We ran vdW-DF-C09 on GaInSe2 (R-3m) (remark: without LO-TO splitting) and found that its highest-frequency Γ mode without LO–TO splitting is 159 cm-1.